At the RPBE//rev-vdW-DF2 level, the surface reaction AlH2I_ads → AlHI_ads + H_ads on CoAl(110), Al/Co termination shows an activation barrier from the adsorbed reactant of 0.00 eV and an energy of the transition state relative to the gas-phase reactant of -2.98 eV.

At the optB88-vdW//rev-vdW-DF2 level, AlCl3F* → AlCl2F* + Cl* on the Al-terminated RuAl(100) surface (remark: the same calculation in rev-vdW-DF2 missed its lab check) shows an activation barrier from the adsorbed reactant of 0.18 eV.

According to rev-vdW-DF2, the reaction SiCl3CH3* → SiCl2CH3* + Cl* on W(110) (remark: this method missed its lab check) has an activation barrier from the adsorbed reactant of 0.17 eV and an energy of the transition state relative to the gas-phase reactant of -0.47 eV.

At the optB88-vdW//rev-vdW-DF2 level, Ru(PF2)2(PF3)2* → Ru(PF2)(PF3)2* + PF2* on Ru(0001) (remark: the same calculation in rev-vdW-DF2 missed its lab check) shows an activation barrier from the adsorbed reactant of 0.24 eV.

At the r²SCAN+rVV10//rev-vdW-DF2 level, the surface reaction chain-C6(ads) → CCCC(ads) + C2(ads) on the Si-terminated (111) surface of CoSi2 (chain-C6: a chain of bare carbon atoms) (remark: the same calculation in rev-vdW-DF2 missed its lab check; the surface itself rearranges) shows an activation barrier from the adsorbed reactant of 1.24 eV.

According to optB88-vdW//rev-vdW-DF2, scission of surface-bound SiClCH2CHCH2 into surface-bound CH2CHCH2 and SiCl on the Co/Si termination of CoSi(100) (remark: the same calculation in rev-vdW-DF2 missed its lab check) has an activation barrier from the adsorbed reactant of 0.98 eV.

At the RPBE//rev-vdW-DF2 level, the bond scission of adsorbed CH3NC(CH3)NCH2 that gives CH3NC(CH3)NCH* and H* on cobalt (0001) shows an activation barrier from the adsorbed reactant of 0.43 eV and an energy of the transition state relative to the gas-phase reactant of -0.45 eV.

According to r²SCAN+rVV10//rev-vdW-DF2, the reaction Si(CH3)2(N(CH3)2)* → Si(CH3)(N(CH3)2)* + CH3* on Mo(110) (remark: the same calculation in rev-vdW-DF2 missed its lab check) has an activation barrier from the adsorbed reactant of 0.60 eV.

At the rev-vdW-DF2 level, the reaction Rh(acac)(CO)2* → Rh(CH3C(O)CC(CH3)O)(CO)2* + H* on Al/Rh-terminated RhAl(110) (acac: acetylacetonate) (remark: this method missed its lab check; further bonds break past the saddle) shows an activation barrier from the adsorbed reactant of 0.33 eV and an energy of the transition state relative to the gas-phase reactant of -2.44 eV.

At the r²SCAN+rVV10//rev-vdW-DF2 level, the reaction SiHCH2CHCH2* → CH2CHCH2* + SiH* on Ni/Si-terminated NiSi(111) (remark: the same calculation in rev-vdW-DF2 missed its lab check; the surface itself rearranges) shows an activation barrier from the adsorbed reactant of 0.98 eV.

According to optB88-vdW//rev-vdW-DF2, the reaction Ir(hfac)(CO)2* → Ir(CF3C(O)CC(CF3)O)(CO)2* + H* on Ir(111) (hfac: hexafluoroacetylacetonate) (remark: the same calculation in rev-vdW-DF2 missed its lab check) has an activation barrier from the adsorbed reactant of 1.18 eV and an energy of the transition state relative to the gas-phase reactant of -1.66 eV.

At the RPBE//rev-vdW-DF2 level, the surface reaction HCHO_ads → CH2_ads + O_ads on Al3Sc(111), Al/Sc termination shows an activation barrier from the adsorbed reactant of 0.73 eV and an energy of the transition state relative to the gas-phase reactant of -0.70 eV.